First-principles data

HSE06 hybrid DFT run on Y2GdScS6 in C2/m finished: calculated band gap E_g = 1.46 eV
HISS run on Mg4Sc6HfZr in I4/mmm, +1% biaxial strain in the (001) plane finished: calculated band gap E_g = 0.00 eV
HSE06 hybrid DFT run on MgHg2Zn2S5 in C2221, orthorhombic finished: calculated band gap E_g = 1.77 eV
r2SCAN meta-GGA run on MnFeRhGe in F-43m, cubic finished: calculated band gap E_g = 0.00 eV